First-principles data

Formula, Case, Method, Remark, Doping-induced energy shift of the bottom level of the split CB edge manifold [eV], Fraction of conduction-band-edge spectral weight in the lowest of the split levels [%], Dopant-induced shift of the second-lowest CBM sublevel [eV], Spectral weight carried by the second-lowest level arising from the conduction-band-edge splitting [%]
AlSb (F-43m) with Se replacing 3.12% of the Sb atoms (5.4×10²⁰ cm⁻³), "periodic dopant array, charge state q = 0, cell fixed to the undoped r2SCAN+rVV10 lattice, no SOC", r²SCAN, not checked against measurements; its carriers are neither clearly free nor bound; the conduction band edge is ill-defined, -0.119, 51, 0.070, 47